{"compound": "ordered Ga0.5Al0.5Sb", "space_group": "R3m, No. 160", "method": "PBE", "unit-cell parameter a [Å]": 4.402, "lattice parameter c [Å]": 21.55}
{"compound": "Nb3Te4", "space_group": "P63/m", "system": "(0001) surface, 7.2 Å film", "method": "r²SCAN+rVV10", "remark": "doubtful: it includes the strain energy of another functional's geometry", "surface formation energy [J/m2]": 1.00}